Calculated properties

Q: What does r2SCAN shifted to the HSE06 gap give for AgBiOS (space group Pcca)?
A: The calculated onset–gap separation (E_onset − E_gap) is 0.58 eV, the E_onset (direct absorption, α = 10/μm) is 2.95 eV, the direct absorption coefficient at 589 nm is 0.00 per μm and the η_max of an ideal 0.5 μm thick solar cell (direct transitions only) is 8.3 %.